At the r2SCAN+rVV10, at 300 K with vibrations level, Ba(OH)2·H2O (space group Pm) shows a volume at 300 K with vibrations by r2SCAN of 10.56 Å³ per atom.
According to r2SCAN, at 300 K with vibrations, Y2ScB4N (space group P63/mmc) has a volume at 300 K with vibrations by r2SCAN of 12.07 Å³ per atom.